Simulation summary

crystal	system	functional	remark	substitutional energy [eV]
rutile GeO2	point defect P_{O}, 1 in 16	PBE+D3	doubtful: it includes the strain energy of another functional's geometry	6.30